vanadyl arsenate (VO(AsO₄)) (space group Pna2₁) by r2SCAN meta-GGA → effective mass of holes in the c direction 8.7 m_0, effective mass of holes in the a direction 12 m_0, hole effective mass along the b axis 13 m_0
Na2BaTa2O7 (space group I4/mmm) by r2SCAN meta-GGA → in-plane (ab) hole effective mass 2.2 m_0, effective mass of holes in the c direction 18 m_0
Cl₂F₈Sr (space group I422) by r2SCAN meta-GGA → effective mass of holes in the c direction 26 m_0
K₃O₁₇Ti₈ (space group Cm) by r2SCAN+U → effective mass of holes in the a direction 7.4 m_0, hole effective mass along the b axis 37 m_0
Ca₃MnN₃ (space group Cmcm) by r2SCAN meta-GGA → effective mass of holes in the c direction 0.98 m_0, effective mass of holes in the a direction 1.2 m_0, hole effective mass along the b axis 15 m_0
Cs₃NaSe₈U₃ (space group R3̄m) by r2SCAN+rVV10 → in-plane (ab) hole effective mass 4.5 m_0
BaNd₂S₅Zn (space group I4/mcm) by r2SCAN meta-GGA → in-plane (ab) hole effective mass 0.88 m_0, effective mass of holes in the c direction 0.76 m_0
C₁₂H₁₅FN₂O₄ (space group C2) by r2SCAN+rVV10 → effective mass of holes in the a direction 16 m_0, effective mass of holes along c* 31 m_0
AgF₆Zn (space group P3̄1c) by r2SCAN meta-GGA → in-plane (ab) hole effective mass 2.8 m_0, effective mass of holes in the c direction 2.4 m_0
RbIn(PO4)(OH) (space group P43212) by r2SCAN meta-GGA → in-plane (ab) hole effective mass 25 m_0, effective mass of holes in the c direction 27 m_0
Nb₃O₂₄P₆Sb (space group Pc) by r2SCAN meta-GGA → hole effective mass at 6° from the c axis 5.8 m_0, hole effective mass along the b axis 7.0 m_0, hole mass 6° off the bc-plane normal 9.0 m_0
LiPa₂Rb₂Se₆ (space group C2/m) by r2SCAN+rVV10 → hole effective mass along the b axis 22 m_0
BaLa₂O₇Ru (space group P2₁/c) by r2SCAN meta-GGA → hole mass mh at 2 degrees from [101̄] 5.9 m_0, hole mass mh at 24 degrees from [101] 27 m_0, hole effective mass along the b axis 31 m_0
Cu₂Se₄SiSr (space group I222) by r2SCAN meta-GGA → hole effective mass along the b axis 0.30 m_0, effective mass of holes in the c direction 0.50 m_0, effective mass of holes in the a direction 0.67 m_0
lead selenide (PbSe) (space group Cmcm) by r2SCAN+rVV10 → effective mass of holes in the a direction 0.15 m_0, effective mass of holes in the c direction 0.17 m_0, hole effective mass along the b axis 2.6 m_0 [experiment: PbSe (Fm-3m): hole mass = 0.34 m_e (300 K)]
F₄H₃K (space group R3̄c) by r2SCAN meta-GGA → in-plane (ab) hole effective mass 21 m_0, effective mass of holes in the c direction 17 m_0